Simulation summary

HSE06 run on K2CrSe2 [Ibam] (remark: not the ground state; doubtful: it relaxed to a cell whose proportions differ from the given one's by over 8%) finished: calculated VBM–CBM gap = 1.14 eV